Calculated properties

crystal  space group  case  theory  remark  result
Mo1 N2 Ti1  No. 187  -  r2SCAN  -  electronic density of states near the Fermi level (within about 0.4 eV) 0.465 states/eV per atom
Al2 N4 Sc1 Y1  No. 8  -  MACE-MPA-0 (machine-learned potential)  -  mean atomic volume 11.4 Å^3/atom
Pt1 Se2 Te2 Ti1  No. 156  superlattice with a 2 + 2 repeat  PBEsol  doubtful  electronic density of states near the Fermi level (within about 0.4 eV) 0.408 states/eV per atom
Hf1 N3 V1 Zr1  No. 156  -  PBEsol  doubtful  calculated band gap Eg 0.00 eV
CoO2  -  sheet  LDA  -  workfunction 7.93 eV
Ga1 In1 S2  -  two-dimensional structure  PBE+rVV10L  doubtful  E_vac − E_CBM 4.62 eV
Ca1 La1 Pb1 Sn5  No. 25  superlattice with a 3 + 3 repeat  PBE  doubtful: it includes the strain energy of another functional's geometry  enthalpy of formation -0.45 eV per atom
As1 Mg1 P1 V1  No. 164  superlattice with a 4 + 4 repeat  r2SCAN  doubtful: it includes the strain energy of another functional's geometry  enthalpy of formation -0.53 eV per atom
ThAu  Cmcm  -  PBEsol  -  mean atomic volume 25.1 Å^3/atom
C1 Cr1 Fe1 N1  No. 156  superlattice with a 1 + 1 repeat  LDA  -  magnetic moment per atom 0.53 Bohr magnetons per atom
NiPdGeSi  Pm  2 + 2 superlattice  LDA  -  electronic density of states near the Fermi level (within about 0.4 eV) 0.313 states/eV per atom
Ge2 Pd1 Pt1  No. 31  -  SevenNet-l3i5 (machine-learned potential)  -  bulk elastic modulus 121 GPa
Ga1 In1 S1 Se1  -  two-dimensional structure, 180°-twisted bilayer, Se-on-Ga stacking  revPBE+D3(BJ)  -  calculated band gap Eg 1.28 eV
WS2  -  sheet, two layers, turned 180°, S over W  PBE+D3(BJ)  -  E_vac − E_CBM 3.92 eV
InAlGaN2Sb  Cm  1 + 1 superlattice  PBEsol  -  electronic density of states near the Fermi level (within about 0.4 eV) 0.184 states/eV per atom
Cu2 In1 S4 Tl1  No. 82  -  PET-OMat-S (machine-learned potential)  -  bulk elastic modulus 59 GPa
Mo1 S2  -  two-dimensional structure, bilayer, one layer rotated by 180°, S at the hollow site  r2SCAN+rVV10  -  E_vac − E_CBM 4.26 eV
HfTiPdZn  P4mm  1 + 1 superlattice  r2SCAN  -  electronic density of states near the Fermi level (within about 0.4 eV) 0.860 states/eV per atom
N2 Nb1 Ta1  No. 51  -  PET-OMat-S (machine-learned potential)  -  mean atomic volume 10.8 Å^3/atom
Al1 Ga1 In2 Sb4  No. 115  -  r2SCAN  -  enthalpy of formation -0.23 eV per atom
Cd1 Hg1 S2  No. 156  superlattice with a 2 + 2 repeat  PBE  -  calculated density 5.916 g cm⁻³; ⟨dNN⟩ 2.577 Å; a-axis length 4.219 Å; cell parameter along the c axis 13.74 Å; average bond length from Cd to its 4 closest atoms 2.572 Å; average bond length from Hg to its 4 closest atoms 2.590 Å
Cd3 S1 Se2 Te1 Zn1  No. 6  superlattice with a 1 + 1 repeat  Stillinger-Weber (force field)  -  Hill shear modulus 30.91 GPa; VRH Young's modulus 78.56 GPa; maximum zone-centre vibrational frequency of the computational cell 406.9 cm-1
Ag1 Li1  No. 166  superlattice with a 1 + 1 repeat  PBEsol  -  bulk resistivity × MFP, c direction 11.11 10⁻¹⁶ Ω m²
Cr2S2Se  -  sheet, two layers, turned 180°, S over Cr  LDA  -  workfunction 5.22 eV
Se2 Ti1  -  two-dimensional structure  WC  -  E_vac − E_CBM 5.64 eV
As1 Mg3 Sb1  No. 13  superlattice with a 2 + 2 repeat  PET-MAD-S 1.6 (machine-learned potential)  -  Hill shear modulus 18.65 GPa; VRH Young's modulus 49.68 GPa; polycrystalline Poisson's ratio ν (Hill average) 0.332; speed of sound (longitudinal, polycrystalline) 4.423 km/s; polycrystalline shear wave velocity 2.218 km/s; Debye temperature from elastic wave velocities 258.1 K
Cd1 Mg2 P2  No. 115  -  MACE-MPA-0 (machine-learned potential)  -  bulk elastic modulus 62 GPa
Ni1 Si1 V6  No. 200  superlattice with a 1 + 1 repeat  PBE  -  magnetic moment per atom 0.23 Bohr magnetons per atom
Al2 As3 In2 Sb1  No. 5  -  PBE  -  harmonic mean of the directional hole effective masses 0.115 m_e
O6 S1 Se1 Sr2  No. 6  superlattice with a 1 + 1 repeat  PBEsol  -  maximum zone-centre vibrational frequency of the computational cell 930.9 cm-1
As1 Ge1 P1 Pb1  No. 8  -  r2SCAN+SOC  doubtful: it includes the strain energy of another functional's geometry  enthalpy of formation 0.14 eV per atom
C1 N1 Ta1 W1  No. 25  -  LDA  -  electronic density of states near the Fermi level (within about 0.4 eV) 0.126 states/eV per atom